Simulation summary

formula & symmetry & system & functional & remark & energy of substitution [eV] \\
\hline
chalcopyrite CdGeP$_{2}$ & - & substitutional Si on the P site, 1 out of 16 & DFT (LDA) & doubtful: it includes the strain energy of another functional's geometry & 1.44 \\
Hf$_{3}$N$_{2}$O$_{3}$ & #36 & substitutional P on the N site (3-fold site), 1 out of 8 & DFT (PBEsol) & - & 2.65 \\
KZnP & #194 & substitutional Te on the P site, 1 out of 8 & r2SCAN+rVV10 & - & 0.76 \\
hexagonal MgB$_{2}$ & - & substitutional Zn on the Mg site, 1 out of 24 & DFT (LDA) & doubtful: it includes the strain energy of another functional's geometry & 1.11 \\
HfTi$_{2}$VO$_{8}$ & #8 & substitutional N on the O site (site 2 of 8), 1 out of 32 & r2SCAN+D3(BJ)-ATM & doubtful: it includes the strain energy of another functional's geometry & 4.32 \\
V2GaC & P63/mmc & Mn substituting for Ga, 1 in 8 & DFT (r2SCAN) & - & 0.76 \\
antiperovskite Ca3SnO & Pm-3m & Bi substituting for Sn, 1 in 8 & DFT (PBEsol) & doubtful & -0.04 \\
NbCl$_{3}$I & #12 & substitutional Te on the Cl site (2-fold site), 1 out of 18 & r2SCAN+D3(BJ) & doubtful: it includes the strain energy of another functional's geometry & 2.35 \\
low-pressure Mg$_{3}$BN$_{3}$ & - & substitutional Se on the N site (5-fold site), 1 out of 24 & PET-OMat-S (machine-learned potential) & - & 0.87 \\
Sr3Fe2CoO9 & P-3m1 & K substituting for Sr (site 2 of 2), 1 in 9 & DFT (r2SCAN) & - & 4.37 \\
Ga$_{2}$Te$_{5}$ & #87 & substitutional Mn on the Te site (4-fold site), 1 out of 20 & DFT (r2SCAN) & - & -0.45 \\
Cu$_{2}$SbTe$_{3}$ & #9 & substitutional Cd on the Cu site (site 1 of 2), 1 out of 12 & DFT (r2SCAN) & - & -0.67 \\